We ran HISS on C on O's site with added H near the interface of amorphous Al2O3 on amorphous InGa3Zn2O8 (1.0 Å into the amorphous InGa3Zn2O8 from interface 1) (remark: one site in one model; one charge is only metastable; the glass itself may hold the carrier; the passivant doesn't stay bonded at the defect; a nearby site is lower; a lower state of another sort isn't counted; includes a wider rearrangement of the stack; an unsure charge correction; its depth differs with its charge; the same calculation in HSE06 missed its lab check) and found that its +5/+4 trap level above the valence band edge of amorphous InGa3Zn2O8 is 4.57 eV.